{"formula": "orthorhombic Zr4GeP2", "sg": "Cmcm", "xc": "r²SCAN", "volume [Å³ per atom]": 20}
{"formula": "C14H14O7Zn", "sg": "P21", "xc": "r2SCAN+rVV10", "volume [Å³ per atom]": 9}
{"formula": "triclinic Rb2Ag2ZrTeS3", "sg": "P1", "xc": "r2SCAN+rVV10", "volume [Å³ per atom]": 29}
{"formula": "orthorhombic Pd5Pt2Zn", "sg": "Pbam", "xc": "r²SCAN", "volume [Å³ per atom]": 15}
{"formula": "orthorhombic LaPt2Ge", "sg": "Cmcm", "xc": "r²SCAN", "volume [Å³ per atom]": 21}
{"formula": "KMgCl3", "sg": "Pnma", "xc": "r²SCAN", "volume [Å³ per atom]": 24}
{"formula": "orthorhombic Sr2Rh2ZnIn", "sg": "Ibam", "xc": "r²SCAN", "volume [Å³ per atom]": 24}
{"formula": "monoclinic Ba2PdZn2", "sg": "C2/m", "xc": "r²SCAN", "volume [Å³ per atom]": 30}
{"formula": "orthorhombic Sr2Au4In3", "sg": "Cmce", "xc": "r²SCAN", "volume [Å³ per atom]": 24}
{"formula": "tetragonal SrAu2Al2", "sg": "I4/mmm", "xc": "r²SCAN", "volume [Å³ per atom]": 22}
{"formula": "Ti3Rh3Ga2", "sg": "R3m", "xc": "r²SCAN", "volume [Å³ per atom]": 14}
{"formula": "hexagonal Ti6InSb2", "sg": "P-62m", "xc": "r²SCAN", "volume [Å³ per atom]": 19}